[r²SCAN+rVV10] Er2Tl3In3 in Pmmm, #47: density = 10.94 g/cm³, energy above competing phases = 15 meV/atom, states at Fermi level = 0.46 per eV per atom